We ran PET-OMat-S (machine-learned potential) on RuCu (Pm-3m) (on the lattice of RuAl) and found that its Hill-averaged shear modulus G$_H$ is 52.75 GPa, its E$_{Hill}$ is 142.5 GPa, its elastic stiffness coefficient c$_{11}$ is 171.5 GPa, its elastic stiffness coefficient c$_{12}$ is 153.0 GPa, its elastic stiffness coefficient c$_{44}$ is 134.7 GPa and its isotropic Poisson ratio (VRH) is 0.351.